DFT results

Nb<sub>3</sub>SnB<sub>2</sub> (space group P6<sub>3</sub>/mmc) | r²SCAN | cell volume per atom: 15.0 A^3/atom
FePd<sub>12</sub>Ag<sub>3</sub> (space group P4/mmm) | r²SCAN | cell volume per atom: 15.2 A^3/atom